$\mathrm{Ru_{i}}$ in monoclinic ZrO$_2$ was studied in HSE06 hybrid DFT (remark: a lower state may be missing; this method missed its lab check on levels), where its zero-phonon line energy E$_{ZPL}$ for capture of a hole by the defect with charge +1 equals 2.93 eV, its relaxation energy for hole capture in charge state +1 equals 1.65 eV, its average phonon energy for hole capture in charge state +1 equals 41 meV, its ΔE$_b$ (classical, nonradiative hole capture, q = +1) equals 0.25 eV, its PL band maximum ħω_max for radiative capture of a VBM hole in charge state +1 equals 1.27 eV and its full width at half maximum of the emission band at 300 K for hole capture at charge +1 equals 0.75 eV.
Within RPBE//r²SCAN+rVV10, the etch step (*O)2SiF2 + HCl(g) + H2O(g) → (*O)SiClF2 + *OH + H2O(g) (HCl breaking the Si-O back bond, with H2O as the proton's relay) on hydroxylated α-quartz SiO$_2$(0001) (9.7 geminal silanols/nm²) (1.44 nm² cell) (remark: not checked against measurements) is found to have a ΔE$_{rxn}$ with reactants and products at infinite separation of 1.16 eV, a reaction energy E$_{rxn}$ (separated reactants to separated products, best of the sites sampled) of 0.71 eV and a reaction energy before product desorption (relative to isolated reactants) of 1.09 eV.
Within transition-state theory on optB88-vdW//r²SCAN+rVV10, the reaction O-H* + PCl3 → O-PCl2* + HCl on non-crystalline Al$_2$O$_3$ with 7.2 surface OH groups per square nanometer (1.11 nm² cell, gas at 10 Pa) (remark: r2SCAN+rVV10 missed its lab check on sticking probabilities; a lower path may exist; includes a surface proton's move; one patch of a glass that a learned potential made; other bonds change too; the slab has a lower form) is found to have a log10 of net reaction events per site per second at 150 °C, disregarding competing reactions of -1.7, a log10 of net reaction events per site per second at 250 °C, disregarding competing reactions of -1.5, a log10 of net reaction events per site per second at 350 °C, disregarding competing reactions of -1.4 and a log10 of net reaction events per site per second at 450 °C, disregarding competing reactions of -1.3.
Within HSE06 hybrid DFT, D022 TaPd$_3$ (r2SCAN structure) is found to have a G/A (ballistic) across (001) of 0.429 ×10¹⁵ S/m², a G/A (ballistic) across (100) of 0.508 ×10¹⁵ S/m², a G/A (ballistic) across (110) of 0.550 ×10¹⁵ S/m², a G/A (ballistic) across (101) of 0.492 ×10¹⁵ S/m² and a G/A (ballistic) across (111) of 0.536 ×10¹⁵ S/m².